{"compound": "BiF6Rb3", "space_group": "R3", "system": "O_{i}^{0}, 30-atom host supercell", "method": "DFT-r2SCAN", "maximum host-atom displacement [Å]": 1.404}